compound  symmetry  system  method  remark  result
MgHfPtZn  F4̄3m, #216  P = 15 GPa  LAK  -  calculated band gap 0.00 eV
CsKWO₂F₄  Cm, #8  -  r²SCAN  doubtful  m_e* 6.38 m₀